Calculated properties

Formula & Case & Theory & Remark & ΔBE(Hf 4f7/2) vs. the substrate peak [eV] \\
\hline
surface-hydroxylated m-HfO₂(1̄11) (2.3 OH_t and 2.3 OH_br per nm²) & surface Hf atom (bonded to 6 O, and to N of the adsorbate; 1.8 Å below the adsorbate-free surface's top heavy atom) beside intact adsorbed 1,2,4-triazole, adsorbed at a surface density of 0.76 × 10¹⁴ per cm² & PBEsol ΔSCF on r2SCAN+rVV10 geometries & its lab check passed, but had no case like this; less sure for a transition metal in a compound & 0.11 \\